Computed values

Within DFT (PBEsol), antiperovskite Mn3PdN (Pm-3m, No. 221) (remark: not the ground state) is found to have a net moment of 1.75 μB/atom.